Computed values

When a Ga atom (neighbours O at 1.81, 1.83, 1.87 and 1.87 Å; nearest metal Ga at 3.04 Å) in InGaZnO4 in a low-density amorphous state at 5.24 g/cm³ (defect-free, melt-quenched sample 5) is calculated with r2SCAN (remark: not checked against measurements; a learned potential made the glass), the Ga 1s XPS binding energy shift (initial-state approximation) referenced to the mean of all Ga sites in the defect-free film is 0.18 eV.